Computed values

## Zr6CN5 (space group C2/m), +1% uniaxial strain along [010]
r2SCAN results
longest Zr–X distance (X = first-shell neighbor): 2.343 angstrom
mean ε_trans: -0.241 %

## Ti3GeO (space group Pm-3m)
HSE06 results
remark: doubtful
bulk elastic modulus: 140 GPa

## MoVTe4 (space group P-3m1), -2% biaxial strain in the (0001) plane
r2SCAN+rVV10 results
maximum site-projected spin moment: 1.166 μ_B
E_strained − E_unstrained: 9.552 meV atom⁻¹
average in-plane stress (σxx + σyy)/2 (tensile > 0): -2.998 GPa

## GaIn2N3 (space group Amm2)
r2SCAN results
average volume per atom: 13.7 Å³ per atom

## CsPH (space group C2/m)
HSE06 results
theoretical band gap: 1.53 eV

## LaRuVSi2 (space group I-4m2)
r2SCAN+SOC results
density of states within about 0.2 eV of the Fermi energy: 0.682 states/eV per atom
maximum site-projected spin moment: 1.247 μ_B
maximum on-site orbital magnetic moment (absolute value): 0.009 μ_B

## ordered Al0.5Ga0.5N (space group P3m1)
PBEsol results
reciprocal of the direction-averaged inverse hole effective mass: 0.686 m_0
Hill-averaged shear modulus GH: 112.9 GPa
VRH-averaged elastic modulus E: 284.2 GPa
second-order elastic constant C11: 363.2 GPa
second-order elastic constant C12: 132.6 GPa

## HfPd2In (space group P4/mmm), +1.6% biaxial strain in the (001) plane, other dimensions held
HSEsol+SOC results
density of states within about 0.2 eV of the Fermi energy: 0.357 states/eV per atom
Fermi velocity averaged over the Fermi surface: 5.186 10⁵ m/s
E_strained − E_unstrained: 9.096 meV atom⁻¹
average in-plane stress (σxx + σyy)/2 (tensile > 0): 4.918 GPa

## Na2Nb2Se3Te (space group P3m1)
mBEEF results
remark: doubtful
electron effective mass m*: 0.48 m_0

## CsEuTe2 (space group P63/mmc)
PBEsol results
total magnetic moment per atom: 1.52 Bohr magnetons per atom

## KTlBr2 (space group R-3m)
SevenNet-0 (machine-learned potential) results
average volume per atom: 38.3 Å³ per atom

## CrPd5Te (space group P4/mmm), at 16 GPa
PBEsol+DMFT results
maximum PM-phase persistent d-shell moment: 4.264 μ_B
largest equal-time local magnetic moment of any d shell: 4.362 μ_B